Computed values

r2SCAN with half a core hole predicts that an O atom (neighbours Ga at 1.90 Å (which has 4 O), Ga at 1.90 Å (4 O), Zn at 2.09 Å (4 O), Zn at 2.20 Å (5 O); 2.72 Å from the defect) at an O vacancy (charge +2; the missing O was bonded to 1 Ga and 3 Zn; nearest metals Zn at 2.1 Å, Zn at 2.6 Å, Zn at 2.7 Å, Ga at 2.9 Å and In at 3.5 Å) in InGaZnO₄ with an amorphous structure (remark: such values missed their lab check; a learned potential made the glass) has a defect-induced shift of the same atom's O K-edge onset of -0.41 eV and an O K-edge XAS spectral centroid relative to that of the same atom in the absence of the defect of 0.07 eV.